Within HSE06, interstitial gold (Au_{i}) in wurtzite gallium nitride (net spin 0 μB at charge +1 and 1 μB at charge 0, in a metastable form at charge +1) (remark: such values missed their lab check) is found to have a relaxation energy in charge state +1, from the equilibrium geometry of charge state 0 of 0.86 eV.
Within HSE06, a selenium dopant on an oxygen site (Se_{O}) in IGZO (P2/m) (with its cations ordered, on the O site with 2 Ga + 2 Zn neighbours at a mean 2.03 Å, net spin 1 μB at charge +3 and 0 μB at charge +2, in a metastable form at charge +3) (remark: one charge is never the lowest (negative U); one charge would lose its carrier to a band; from an extrapolated curve; such values missed their lab check) is found to have a relaxation energy in charge state +3, from the equilibrium geometry of charge state +2 of 0.83 eV and a mean number of phonons emitted (Huang–Rhys factor) on relaxing in charge state +3 from the charge +2 geometry of 37.
Within r²SCAN, interstitial Mo in monoclinic HfO2 (P21/c) (net spin 1 μB at charge -3 and 0 μB at charge -4) (remark: one charge is never the lowest (negative U); one charge would lose its carrier to a band; such values missed their lab check) is found to have a relaxation energy in charge state -3, from the equilibrium geometry of charge state -4 of 0.92 eV, a mean number of phonons emitted (Huang–Rhys factor) on relaxing in charge state -3 from the charge -4 geometry of 40, an effective phonon frequency ħΩ for charge state -3 in the -3/-4 configuration coordinate diagram of 17 meV and an effective phonon frequency ħΩ for charge state -4 in the -3/-4 configuration coordinate diagram of 17 meV.
Within r²SCAN, a germanium dopant on a silicon site next to a vacancy on the nitrogen sublattice (Ge_{Si}–V_{N}) in β-silicon nitride (on the N site with 3 Si neighbours at a mean 1.73 Å, net spin 1 μB at charge 0 and 0 μB at charge -1, in a metastable form at charge -1) (remark: such values missed their lab check) is found to have a relaxation energy in charge state 0, from the equilibrium geometry of charge state -1 of 1.02 eV, a mean number of phonons emitted (Huang–Rhys factor) on relaxing in charge state 0 from the charge -1 geometry of 26, an effective phonon frequency ħΩ for charge state 0 in the 0/-1 configuration coordinate diagram of 34 meV, a relaxation energy in charge state -1, from the equilibrium geometry of charge state 0 of 1.06 eV, a mean number of phonons emitted (Huang–Rhys factor) on relaxing in charge state -1 from the charge 0 geometry of 25 and an effective phonon frequency ħΩ for charge state -1 in the 0/-1 configuration coordinate diagram of 36 meV.
A bismuth-vacancy complex (Bi_{Si}–V_{Si}) in diamond cubic silicon (net spin 2 μB at charge +1 and 1 μB at charge 0) was studied in r²SCAN (remark: the spin is unsure; may be a broken-symmetry spin state; such values missed their lab check), where its relaxation energy in charge state +1, from the equilibrium geometry of charge state 0 equals 0.03 eV, its mean number of phonons emitted (Huang–Rhys factor) on relaxing in charge state +1 from the charge 0 geometry equals 2.5, its effective phonon frequency ħΩ for charge state +1 in the +1/0 configuration coordinate diagram equals 10 meV, its relaxation energy in charge state 0, from the equilibrium geometry of charge state +1 equals 0.02 eV, its mean number of phonons emitted (Huang–Rhys factor) on relaxing in charge state 0 from the charge +1 geometry equals 2.3 and its effective phonon frequency ħΩ for charge state 0 in the +1/0 configuration coordinate diagram equals 10 meV.
Within HISS, Os on Si's site in α-quartz SiO2 (P3221) (net spin 1 μB at charge +1 and 0 μB at charge 0) (remark: the spin is unsure; such values missed their lab check) is found to have a relaxation energy in charge state +1, from the equilibrium geometry of charge state 0 of 1.18 eV, a mean number of phonons emitted (Huang–Rhys factor) on relaxing in charge state +1 from the charge 0 geometry of 41, an effective phonon frequency ħΩ for charge state +1 in the +1/0 configuration coordinate diagram of 22 meV, a relaxation energy in charge state 0, from the equilibrium geometry of charge state +1 of 1.22 eV, a mean number of phonons emitted (Huang–Rhys factor) on relaxing in charge state 0 from the charge +1 geometry of 34 and an effective phonon frequency ħΩ for charge state 0 in the +1/0 configuration coordinate diagram of 28 meV.
Interstitial boron (B_{i}) in 4H-silicon carbide (P63mc) (net spin 1 μB at charge +2 and 0 μB at charge +1) was studied in r²SCAN (remark: such values missed their lab check), where its relaxation energy in charge state +2, from the equilibrium geometry of charge state +1 equals 0.60 eV, its mean number of phonons emitted (Huang–Rhys factor) on relaxing in charge state +2 from the charge +1 geometry equals 9.3, its effective phonon frequency ħΩ for charge state +2 in the +2/+1 configuration coordinate diagram equals 60 meV, its relaxation energy in charge state +1, from the equilibrium geometry of charge state +2 equals 0.48 eV, its mean number of phonons emitted (Huang–Rhys factor) on relaxing in charge state +1 from the charge +2 geometry equals 6.7 and its effective phonon frequency ħΩ for charge state +1 in the +2/+1 configuration coordinate diagram equals 65 meV.
Within HISS, a nickel dopant on a silicon site (Ni_{Si}) in zinc-blende SiGe (an ordered alloy, net spin 2 μB at charge 0 and 1 μB at charge -1) (remark: the same atoms are lower as another defect; the spin is unsure; such values missed their lab check) is found to have a relaxation energy in charge state 0, from the equilibrium geometry of charge state -1 of 0.15 eV, a mean number of phonons emitted (Huang–Rhys factor) on relaxing in charge state 0 from the charge -1 geometry of 12, an effective phonon frequency ħΩ for charge state 0 in the 0/-1 configuration coordinate diagram of 12 meV, a relaxation energy in charge state -1, from the equilibrium geometry of charge state 0 of 0.15 eV, a mean number of phonons emitted (Huang–Rhys factor) on relaxing in charge state -1 from the charge 0 geometry of 11 and an effective phonon frequency ħΩ for charge state -1 in the 0/-1 configuration coordinate diagram of 13 meV.
A vacancy of Al in alpha-Al2O3 (R-3c) (net spin 2 μB at charge -1 and 1 μB at charge -2, in a metastable form at charge -1) was studied in DD-r2SCAN (remark: such values missed their lab check), where its relaxation energy in charge state -1, from the equilibrium geometry of charge state -2 equals 1.59 eV, its mean number of phonons emitted (Huang–Rhys factor) on relaxing in charge state -1 from the charge -2 geometry equals 23, its effective phonon frequency ħΩ for charge state -1 in the -1/-2 configuration coordinate diagram equals 62 meV, its relaxation energy in charge state -2, from the equilibrium geometry of charge state -1 equals 1.71 eV, its mean number of phonons emitted (Huang–Rhys factor) on relaxing in charge state -2 from the charge -1 geometry equals 23 and its effective phonon frequency ħΩ for charge state -2 in the -1/-2 configuration coordinate diagram equals 68 meV.
An antimony-vacancy complex (Sb_{Ge}–V_{Ge}) in diamond-cubic germanium (Fd-3m) (net spin 1 μB at charge 0 and 2 μB at charge -1) was studied in HISS (remark: the spin is unsure; such values missed their lab check), where its relaxation energy in charge state 0, from the equilibrium geometry of charge state -1 equals 0.09 eV, its mean number of phonons emitted (Huang–Rhys factor) on relaxing in charge state 0 from the charge -1 geometry equals 12, its effective phonon frequency ħΩ for charge state 0 in the 0/-1 configuration coordinate diagram equals 8 meV, its relaxation energy in charge state -1, from the equilibrium geometry of charge state 0 equals 0.12 eV, its mean number of phonons emitted (Huang–Rhys factor) on relaxing in charge state -1 from the charge 0 geometry equals 15 and its effective phonon frequency ħΩ for charge state -1 in the 0/-1 configuration coordinate diagram equals 8 meV.
W on Sn's site in rutile SnO2 (P42/mnm) (net spin 0 μB at charge +2 and 1 μB at charge +1) was studied in DD-r2SCAN (remark: such values missed their lab check), where its relaxation energy in charge state +2, from the equilibrium geometry of charge state +1 equals 0.94 eV, its mean number of phonons emitted (Huang–Rhys factor) on relaxing in charge state +2 from the charge +1 geometry equals 20, its effective phonon frequency ħΩ for charge state +2 in the +2/+1 configuration coordinate diagram equals 39 meV, its relaxation energy in charge state +1, from the equilibrium geometry of charge state +2 equals 0.94 eV, its mean number of phonons emitted (Huang–Rhys factor) on relaxing in charge state +1 from the charge +2 geometry equals 21 and its effective phonon frequency ħΩ for charge state +1 in the +2/+1 configuration coordinate diagram equals 39 meV.
Within HSE06, a tellurium dopant on an oxygen site (Te_{O}) in monoclinic zirconia (P21/c) (on the O site with 3 Zr neighbours at a mean 2.09 Å, net spin 1 μB at charge +3 and 0 μB at charge +2, in a metastable form at charge +3) (remark: it has rearranged away from the named sites; one charge is never the lowest (negative U); such values missed their lab check) is found to have a relaxation energy in charge state +3, from the equilibrium geometry of charge state +2 of 0.89 eV, a mean number of phonons emitted (Huang–Rhys factor) on relaxing in charge state +3 from the charge +2 geometry of 22, an effective phonon frequency ħΩ for charge state +3 in the +3/+2 configuration coordinate diagram of 32 meV, a relaxation energy in charge state +2, from the equilibrium geometry of charge state +3 of 0.98 eV, a mean number of phonons emitted (Huang–Rhys factor) on relaxing in charge state +2 from the charge +3 geometry of 24 and an effective phonon frequency ħΩ for charge state +2 in the +3/+2 configuration coordinate diagram of 33 meV.